Formula, Symmetry, Method, Computed bandgap energy [eV]
YGaN2, R3m, HSE06, 2.34